Computed values

When interstitial H near the a-La2O3/a-SiO2 interface (3.5 Å into the amorphous SiO2 from interface 2, bonded to 1 O at charge +1, bonded to 1 Si at charge -1) is calculated with HISS (remark: one site in one model; includes a wider rearrangement of the stack; its depth differs with its charge; the same calculation in HSE06 missed its lab check), the thermodynamic charge-state transition energy (+1/-1) measured from the valence band top of amorphous La2O3 is 3.77 eV.